{"formula": "tetragonal In2Hg2Sr", "sg": "I4/mmm", "case": "on the lattice of SrHg2Al2", "xc": "MACE-MPA-0 (machine-learned potential)", "lowest optical-branch frequency at the BZ center (negative for an imaginary mode) [1/cm]": 33.75}
{"formula": "trigonal Ga2InLuN4", "sg": "P3m1", "xc": "HSE06", "remark": "doubtful: it includes the strain energy of another functional's geometry", "E_f [eV/atom]": -0.55}
{"formula": "cubic Cs2Se", "sg": "Fm-3m", "xc": "PBEsol", "E_f [eV/atom]": -1.10}
{"formula": "orthorhombic ordered Sn0.625Si0.375", "sg": "Amm2", "xc": "r²SCAN", "ρ [g/cm3]": 4.847, "nearest-neighbor distance averaged over all atoms [Å]": 2.579, "lattice constant a [Å]": 4.348, "unit cell dimension b [Å]": 8.632, "lattice parameter c [Å]": 12.37, "mean distance between the tin site and the 4 closest atoms [Å]": 2.720}